| Formula | Space group | System | Theory | Result |
|---|---|---|---|---|
| CrZrAs$_{2}$ | P$\bar{3}$m1 | - | r²SCAN | mean interband ε2 from 800 to 2500 nm 29 |
| Pd$_{9}$Mg$_{2}$Sb | P4/mmm | - | r²SCAN | unscreened plasma energy of free electrons 4.08 eV; plasmonic quality −ε1/ε2 at 633 nm 0.29; sunlight absorbed by an opaque piece 35 %; daylight through a 10 nm film 20 %; width of hyperbolic range 0.00 eV; mean interband ε2 from 800 to 2500 nm 46 |
| Rh$_{6}$VSb | P4/mmm | 121Sb Mössbauer resonance | r²SCAN | isomer shift against InSb (Sb) 1.93 mm/s; quadrupole coupling (Sb) -2.91 mm/s; field gradient Vzz (Sb) 6.65 ×10²¹ V/m²; field gradient's asymmetry (Sb) 0.00 |
| ScB$_{12}$H$_{12}$ | C2/c | - | r²SCAN | formation energy -0.28 eV/atom |